First-principles data

We ran DFT (PBEsol) on SrCaFeN2 (C2/m) (-2.25% uniaxial deformation along [100], cell otherwise fixed) and found that its total magnetic moment per atom is 0.00 μ_B/atom.